Simulation summary

HSE06 predicts that substitutional tungsten on the aluminum site in wurtzite aluminum nitride (space group #186) (charge -1, spin 2, about Cs symmetry, nucleus: W with 4 N at 2.03 to 2.17 Å, part of the defect and with the most spin) (remark: sensitive to the k-mesh) has a spin density integrated over the atom's Voronoi cell of 2.496 electrons, a l = 0 projected spin population in the atom's PAW sphere of 0.201 electrons, a spin-up minus spin-down p occupation in the atom's PAW sphere of 0.024 electrons, an integrated d spin density inside the atomic PAW sphere of 1.993 electrons and a f-projected spin magnetization within the atom's PAW sphere of 0.003 electrons.

DD-PBE0 gives Si substituting for Hf at the (-111) twin boundary in monoclinic HfO2 (in charge state 0, with 1.32 nm² of boundary area per solute atom) (remark: not checked against measurements) a minimum segregation energy over all sites, relative to a substitutional site in bulk HfO2 (negative if bound) of -1.53 eV.

ωB97M-V/SMD//B3LYP-D4 gives Si–O bond cleavage in SiH(GeH3)2-OH (a cluster model of SiGe) by F⁻ in aqueous solution (with 3 extra explicit water molecules and 1 M etchant, via an associative route) (remark: this method missed its lab check; rough, as its top isn't a saddle) a contribution of the gas-phase electronic energy to Δ‡G at T = 25 °C of -43.5 kJ/mol, a continuum solvation correction ΔΔG_solv to the free-energy barrier at 25 °C of 66.5 kJ/mol, a zero-point energy contribution to the Gibbs free energy of activation at 25 °C of 8.0 kJ/mol, a thermal enthalpy contribution to the Gibbs free energy of activation at 25 °C of -2.4 kJ/mol and a -TΔS term in the Gibbs free energy barrier at 25 °C of 60.1 kJ/mol.

r²SCAN+rVV10//rev-vdW-DF2 predicts that AlH(CH3)2* → AlH(CH3)* + CH3* on Cl-precovered (5.9 nm⁻²) Al/Rh-terminated RhAl(110) (surface cell area 1.01 nm²) (remark: the same calculation in rev-vdW-DF2 missed its lab check on clean surfaces' barriers; a bond is so stretched that an adsorbate may be little more than its pieces; the layer rearranges into a higher form than its reference, and a lower one may exist; it may split as it lands; no saddle, and the path may rise further) has an energy of the highest point on the proposed path relative to the adsorbed reactant of 0.41 eV.